Calculated properties

According to r2SCAN+rVV10, BaCu2SnSe3S [P1] has a S-site Vzz of 11.0 ×10²¹ V/m², a quadrupole asymmetry parameter for sulfur of 0.71, a S quadrupolar coupling constant CQ (absolute value) of 18.5 MHz and a highest ν_NQR(S) of 9.97 MHz.
At the r2SCAN+rVV10 level, C30H18CuN2O8Re2S10 [P-1] shows a magnetic polarization J of 0.013 T.
At the DFT (r2SCAN) level, intermetallic Mg2Pt5In [Pbam] shows a cell volume per atom of 15.8 Å3/atom.
According to DFT (r2SCAN), manganese rhodium nitride (Mn2RhN) [R3m] has an imaginary part of the dielectric constant due to interband transitions at 3 eV of 14 and an imaginary part of the dielectric constant due to interband transitions at 5 eV of 7.0.
According to DFT (r2SCAN), CeYCu2O2Te2 [P4mm] has a closest Y–O contact distance of 2.27 Å, a closest Ce–O contact distance of 2.37 Å and a closest Cu–Te contact distance of 2.64 Å.
According to DFT (r2SCAN), terbium thulium silver oxide (TbTmAg2O4) [P-3m1] has a cell volume per atom of 16.2 Å3/atom.
According to r2SCAN+U shifted to the HSE06 gap, barium cerium oxide (BaCe2O4) [Pnma] has a computed absorption onset relative to the band gap of 0.36 eV, a direct optical absorption onset E_onset at 10 μm⁻¹ of 6.14 eV, a coefficient of direct absorption for 589 nm light of 0.23 per μm and an ideal solar cell efficiency for a 0.5 μm thick absorber with direct absorption only of 13.1 %.
According to DFT (r2SCAN), MgIn2GeN4 [I-42m] has an electron density-of-states effective mass of 0.15 m_0, an electron effective density of states (Nc) at 300 K of 1.4e+18 per cm³, an energy separation between the two lowest conduction bands of 2.67 eV, an effective mass (holes) of 1.2 m_0, a hole density-of-states effective mass of 2.1 m_0 and a VB effective density of states at 300 K of 7.7e+19 per cm³.
At the DFT (r2SCAN) level, intermetallic BaYPt2Ga2 [P-3m1] shows a free-carrier plasma energy without interband screening of 4.48 eV, a smallest principal Drude plasma energy ħω_p of 2.21 eV, an energy of the lowest plasmon mode of 11.96 eV, a Q_LSP (−ε′/ε″) at 633 nm of 0.55, a percentage of solar radiation absorbed by an opaque slab of 40 % and a luminous transmittance of a 10 nm thick film of 42 %.
According to DFT (r2SCAN), potassium zinc tin fluoride (K3Zn2SnF9) [P-3m1] has a cell volume per atom of 15.4 Å3/atom.
At the r2SCAN+U level, thallium beryllium plutonium fluoride (TlBe2PuF8) [P-1] shows a magnetic polarization J of 0.33 T.
According to DFT (r2SCAN), cesium bismuth zinc selenide (Cs2Bi2ZnSe5) [Pnma] has an Eg (r2SCAN, no SOC) of 1.74 eV.